- V_N + 2H defect close to the interface of Si3N4 on the polar faces of GaN, 5.1 Å into the amorphous Si3N4 from interface 1, the Ga face, (0001), of GaN against Si3N4: DFT-r2SCAN (remark: one site in one model; includes a wider rearrangement of the stack; its rebonding leaves an atom further out short of a bond; the passivant doesn't stay bonded at the defect; not checked against measurements) binding energy (positive if bound) relative to 2 separate atoms of interstitial H 1.8 Å into the amorphous Si3N4 (Fermi level at the VBM of GaN) -3.66 eV